Computed values

## ordered Hf0.5Zr0.5 [Pm-3m, cubic], at 3 GPa
PET-OMat-S (machine-learned potential) results
H − H(P-6m2): 134.9 meV per atom

## LaY [R3m, rhombohedral], at 4 GPa
PET-MAD-S 1.6 (machine-learned potential) results
H − H(P-6m2): 8.01 meV per atom